Calculated properties

* vacancy-ordered double perovskite Rb2HfCl6, Sc_Hf, site fraction 1/4: r²SCAN (remark: doubtful) substitution energy 2.13 eV
* Pt4S3Te5 (P3m1), Br substituting for Te (site 2 of 5), 1 in 20: r²SCAN+D3(BJ) substitution energy 0.44 eV
* K5AuBi2 (R-3m), Na substituting for K (next to 6 Bi and 8 K), 1 in 20: PET-OMat-S (machine-learned potential) substitution energy 0.26 eV
* A15 V3Ir, Zr_V, site fraction 1/24: r²SCAN substitution energy 0.87 eV
* InGa5PAs5 (P2, No. 3), Cd_Ga (site 2 of 3), site fraction 1/10: r²SCAN+rVV10 (remark: doubtful: it includes the strain energy of another functional's geometry) substitution energy 1.17 eV
* orthorhombic CdP2, Fe_Cd, site fraction 1/8: PBEsol substitution energy 1.20 eV
* Ga3AlAs4 (P3m1), Te substituting for As (site 6 of 8), 1 in 24: PET-OMAD-S+D3(BJ) (machine-learned potential) substitution energy 0.30 eV
* BaPbSn2O6 (Pmm2), Sr substituting for Ba, 1 in 4: r²SCAN substitution energy 0.05 eV
* ordered Sc4.5In1.5N (P-3m1, No. 164), Zn_In (site 2 of 2), site fraction 1/6: PET-OMat-S (machine-learned potential) substitution energy 0.69 eV
* A15 Mo3Sn (Pm-3n), Zr substituting for Mo, 1 in 24: PBEsol substitution energy -0.77 eV
* Ti4PdS8 (C2/m), Cl substituting for S (site 1 of 3), 1 in 16: PET-OMat-S (machine-learned potential) substitution energy -0.68 eV
* Ba3Mg4Zn4 (I-42m), K substituting for Ba, 1 in 9: HSE06 substitution energy 0.91 eV
* Rb2CdFCl3 (Immm, No. 71), Ba_Rb, site fraction 1/10: r²SCAN+rVV10+SOC (remark: doubtful: it includes the strain energy of another functional's geometry) substitution energy -0.72 eV
* B2 VRu, Hf_V, site fraction 1/16: HSE06 (remark: doubtful: it includes the strain energy of another functional's geometry) substitution energy -0.64 eV
* chalcopyrite CuGaSe2 (I-42d, No. 122), Hg_Ga, site fraction 1/8: r²SCAN+D3(BJ)-ATM substitution energy 1.50 eV
* SnTiO3 (P-1), Ga substituting for Ti, 1 in 6: r²SCAN (remark: doubtful: it includes the strain energy of another functional's geometry) substitution energy 4.95 eV
* Ti2Pt2NiCuAl2 (P-4m2, No. 115), Zn_Cu, site fraction 1/4: BEEF-vdW (remark: doubtful: it includes the strain energy of another functional's geometry) substitution energy 0.17 eV
* intermetallic YRh4CuGa2 (P4/mmm, No. 123), Cd_Ga (14-fold site), site fraction 1/8: MACE-MPA-0 (machine-learned potential) substitution energy 1.03 eV
* intermetallic Hf4FePt (P4/mcc, No. 124), Ni_Fe, site fraction 1/4: PBEsol substitution energy -0.30 eV
* magnesium titanium nitride MgTi5N6 (C2/m, No. 12), W_Ti (site 3 of 3), site fraction 1/15: HSE06 (remark: doubtful: it includes the strain energy of another functional's geometry) substitution energy 3.48 eV
* SrAl4O7 (C2/c), Na substituting for Sr, 1 in 4: r²SCAN substitution energy 5.43 eV
* zirconium ruthenium telluride Zr6RuTe2 (P31m, No. 157), S_Te, site fraction 1/6: r²SCAN+D3(BJ)-ATM substitution energy -0.72 eV
* 1T-SnSe2 (P-3m1), Rh substituting for Sn, 1 in 9: r²SCAN+D3(BJ) substitution energy 0.07 eV
* barium calcium zinc sulfide BaCaZnS3 (Cmcm, No. 63), Hg_Zn, site fraction 1/6: r²SCAN substitution energy 1.58 eV
* La2ZnN2 (I4/mmm), Al substituting for Zn, 1 in 5: PET-OMAD-S (machine-learned potential) substitution energy -0.72 eV
* GeSi5 (P2), C substituting for Ge, 1 in 8: r²SCAN substitution energy 1.22 eV
* TaWGeSi3 (P4mm, No. 99), Zr_W, site fraction 1/4: r²SCAN substitution energy -0.33 eV
* Na3CrH6 (R-3), Mn substituting for Cr, 1 in 7: r²SCAN+rVV10 substitution energy 0.51 eV
* In4AlP4Sb (I-4m2, No. 119), Se_P (next to 4 In), site fraction 1/12: r²SCAN+D3(BJ)-ATM+SOC (remark: doubtful: it includes the strain energy of another functional's geometry) substitution energy 0.41 eV
* MgZnAl4O8 (R3m), F substituting for O (next to 2 Al, 1 Mg and 1 Zn), 1 in 16: MS0 (remark: doubtful: it includes the strain energy of another functional's geometry) substitution energy 2.86 eV
* β-TeO3, Be_Te, site fraction 1/8: r²SCAN substitution energy 4.71 eV
* Ca6PdSb2 (P-62m), Bi substituting for Sb, 1 in 6: PBEsol substitution energy 0.32 eV